Computed values

formula & system & functional & remark & result & experiment \\
\hline
amorphous Ta$_{0.8}$Zr$_{0.2}$O$_{2.4}$ in contact with GaN & - & r2SCAN with hybrid band edges & a learned potential made the glass; this method failed a lab check: barrier for electrons & electron barrier from GaN into Ta$_{0.8}$Zr$_{0.2}$O$_{2.4}$ 1.315 eV & - \\
amorphous Dy$_{0.7}$Ge$_{0.3}$O$_{1.65}$ in contact with 4H-SiC & - & dielectric-dependent PBE0 & a learned potential made the glass; 4f levels left out & theoretical insulator bandgap E$_{g}$ 5.719 eV & - \\
orthorhombic Ru$_{2}$Si(100) on tetragonal In$_{2}$S$_{3}$(001) & - & r2SCAN+rVV10 & - & minimum distance across the interface d$_{min}$ 2.31 Å; interface dipole -0.61 eV & - \\
P63/mmc Ru(10-11) on I41/amd BaCu2O2(112) & - & r2SCAN+rVV10 & this method failed a lab check: work of separation & ideal work of separation 2.33 J m-2 & - \\
two-layer NbSe$_{2}$Br$_{2}$ (bulk space group 12) & - & r2SCAN+rVV10 & - & normal stiffness K$_{n}$ 42.6 GPa/nm; shear stiffness per unit area 9.8 GPa/nm; interlayer gap between outermost atomic planes 2.253 Å & - \\
CaSi$_{2}$/GaN(000-1) metal-semiconductor junction & - & r²SCAN & - & interfacial energy 0.80 J m-2 & - \\
I4/mmm MoSi2(001) on Aea2 Si2CN4(100) & - & r2SCAN+rVV10 & this method failed a lab check: work of separation & ideal work of separation 1.66 J m-2 & - \\
GaP/GaAs0.25P0.6875Sb0.0625 on In0.125Ga0.875P(001) & - & HSE06 + SOC & - & electron barrier from GaP into GaAs$_{0.25}$P$_{0.6875}$Sb$_{0.0625}$ 0.102 eV; hole barrier from GaP into GaAs$_{0.25}$P$_{0.6875}$Sb$_{0.0625}$ -0.317 eV; theoretical E$_{g}$(GaP) 2.069 eV; theoretical E$_{g}$(GaAs$_{0.25}$P$_{0.6875}$Sb$_{0.0625}$) 1.854 eV & - \\
In2Se3-oct/CdI$_{2}$ vdW heterojunction & - & r2SCAN+rVV10 with HSE06 band edges & this method failed a lab check: barrier for holes & hole barrier from CdI$_{2}$ into In$_{2}$Se$_{3}$-oct 0.204 eV & - \\
Re(0001) on GaN(10−10) (wurtzite structure) & - & r2SCAN+rVV10 with HSE06 band edges & - & electron Schottky barrier 1.12 eV & Re on GaN: Schottky barrier for electrons 0.82 eV \\
Cu as an interstitial at the interface of C49-TiSi2(021) on Si(110) & 1.19×10¹⁴ per cm² & r²SCAN & another sort of site lies lower; an idealized interface; this method failed its lab check & electron SBH 0.30 eV; p-type Schottky barrier height 0.48 eV & - \\
amorphous Sc0.8Ta0.2O1.7 on GaN & - & r2SCAN with hybrid band edges & a learned potential made the glass & hole barrier from GaN into Sc$_{0.8}$Ta$_{0.2}$O$_{1.7}$ 0.957 eV & - \\
P-3m1 Ag2F(01-11) on C2/m Zn2V2O7(110) & - & r2SCAN+rVV10 & - & minimum distance across the interface d$_{min}$ 2.02 Å; interface dipole -0.79 eV & - \\
Fm-3m ZrO2(111) on Fd-3m Ge(111) & - & r2SCAN+rVV10 & - & ideal work of separation 0.83 J m-2; minimum distance across the interface d$_{min}$ 1.92 Å; interface dipole -0.53 eV & - \\
scandium substitution for molybdenum at the MoSi$_{2}$(110)/Si(001) interface & incorporated dose: 1.12x10^14 at/cm2 & HSE & another sort of site lies lower; a nearly equal site gives another shift; an idealized interface; the same calculation in r2SCAN failed its lab check & energy to transfer the dopant from the MoSi$_{2}$ interior to the interface -1.28 eV; electron Schottky barrier height shift, doped minus undoped -0.17 eV & - \\
orthorhombic KAuO$_{2}$(010) on monoclinic Ga$_{2}$O$_{3}$(100) & - & r2SCAN+rVV10 & - & ideal work of separation 0.36 J m-2; minimum distance across the interface d$_{min}$ 3.06 Å; interface dipole -1.04 eV & - \\